Within r²SCAN+rVV10, Al4CoPt2 [P4/mmm, tetragonal] is found to have a formation energy from the elements of -0.9 eV/atom.

InPtCoMg [P4/mmm, tetragonal] was studied in vdW-DF-cx (remark: doubtful: it includes the strain energy of another functional's geometry), where its formation energy from the elements equals -0.2 eV/atom.

Within rMS-RPBEl, Pt3PdSi4 [Cm, monoclinic] (remark: doubtful: it includes the strain energy of another functional's geometry) is found to have a formation energy from the elements of -0.7 eV/atom.

Within PET-OMAD-S (machine-learned potential), Cs2SiH6 [Fm-3m, cubic] is found to have a formation energy from the elements of -0.2 eV/atom.

Within MACE-MPA-0 (machine-learned potential), Cd2Zn5S7 [R3m] is found to have a formation energy from the elements of -0.7 eV/atom.

Within DFT-LDA, Pb2Te5 [C2/m, monoclinic] (remark: doubtful: it includes the strain energy of another functional's geometry) is found to have a formation energy from the elements of 0.0 eV/atom.

Within PET-OMat-S (machine-learned potential), Ni2CoTiGe2 [P4mm, tetragonal] is found to have a formation energy from the elements of -0.3 eV/atom.

Within rVV10, C13H6F4O4Se [P2_12_12_1, orthorhombic] is found to have a formation energy from the elements of -0.5 eV/atom.

Within DFT (PBEsol), AgCo [P4/mmm] is found to have a formation energy from the elements of 0.5 eV/atom.

Within PET-OMat-S (machine-learned potential), Zn5CaSe2Te4 [P3m1, trigonal] is found to have a formation energy from the elements of -0.6 eV/atom.

Al5Co4Ta [P4/mmm, tetragonal] was studied in PET-OMat-S (machine-learned potential), where its formation energy from the elements equals -0.5 eV/atom.

TiHf4N4 [I4/m, tetragonal] was studied in MS2 (remark: doubtful: it includes the strain energy of another functional's geometry), where its formation energy from the elements equals -1.7 eV/atom.

C8H9NTe [P-1, triclinic] was studied in r²SCAN+D3(BJ), where its formation energy from the elements equals 0.0 eV/atom.

Within PET-OMat-S (machine-learned potential), CuZr [Pm-3m] is found to have a formation energy from the elements of -0.1 eV/atom.

Within r2SCAN meta-GGA, SrBa3Ge2O8 [Amm2, orthorhombic] is found to have a formation energy from the elements of -2.6 eV/atom.

Pb2CN2Cl2 [C2/m] was studied in r2SCAN meta-GGA, where its formation energy from the elements equals -0.6 eV/atom.

Within r2SCAN meta-GGA, Rb2IrCl2Br4 [I4/mmm] is found to have a formation energy from the elements of -1.3 eV/atom.

Within r²SCAN+rVV10, Al2MnBa2O6 [R-3m, rhombohedral] is found to have a formation energy from the elements of -2.8 eV/atom.

Ga6CoLa [P4/mmm, tetragonal] was studied in rev-vdW-DF2, where its formation energy from the elements equals -0.4 eV/atom.

Al2CuAgAu4 [R-3m, rhombohedral] was studied in DFT (PBEsol), where its formation energy from the elements equals -0.3 eV/atom.

Within GAM, ScZrFeGe2 [C2/m] is found to have a formation energy from the elements of -0.4 eV/atom.

ZrTiVN4 [Cmc21] was studied in r²SCAN+SOC, where its formation energy from the elements equals -1.5 eV/atom.

Al8Pt2Rh3Ir3 [Fmm2, orthorhombic] (Fmm2 chemical order, 71% hetero-pairs) was studied in rev-vdW-DF2 (remark: doubtful: it includes the strain energy of another functional's geometry), where its formation energy from the elements equals -0.9 eV/atom.

Within HSE06 hybrid DFT, Cu4CdHgI8 [Amm2] is found to have a formation energy from the elements of -0.5 eV/atom.

Within PET-OMat-S (machine-learned potential), Ga3NbCr4 [I4/mmm, tetragonal] is found to have a formation energy from the elements of 0.0 eV/atom.

Within RPA@r²SCAN, PbSrGe2O6 [Fm-3m, cubic] is found to have a formation energy from the elements of -2.0 eV/atom.

CoIr5Si3 [I-4m2] was studied in DFT-LDA (remark: doubtful: it includes the strain energy of another functional's geometry), where its formation energy from the elements equals -0.4 eV/atom.

Within r²SCAN-L, C2H6Zn [P2_1/c, monoclinic] (remark: doubtful: it includes the strain energy of another functional's geometry) is found to have a formation energy from the elements of -0.1 eV/atom.

Sm2BaSe3 [P-3m1, trigonal] was studied in r2SCAN meta-GGA, where its formation energy from the elements equals -2.3 eV/atom.

Within r2SCAN meta-GGA, Al3CuRh2 [P4/mmm, tetragonal] is found to have a formation energy from the elements of -0.9 eV/atom.

Within HSE06 hybrid DFT, AuAgCa2As2 [P-6m2, hexagonal] (remark: doubtful: it includes the strain energy of another functional's geometry) is found to have a formation energy from the elements of -0.9 eV/atom.

When Na3SbO4 (phase not stated) is measured, the formation enthalpy is -346.4 kcal/mol. Within SevenNet-l3i5+D3(BJ) (machine-learned potential), Na3SbO4 [I-43m, cubic] is found to have a formation energy from the elements of -1.6 eV/atom.